Calculated properties

## NO adsorbed on a (0001) ruthenium surface already carrying 2.5 acetylacetonate groups per square nanometer, 1.59 nm² cell, acac: acetylacetonate
RPBE//rev-vdW-DF2 results
remark: the same calculation in rev-vdW-DF2 missed its lab check on clean surfaces; the clean surface's cell may differ in width
weakening of adsorption relative to the clean surface (positive if weaker): 0.28 eV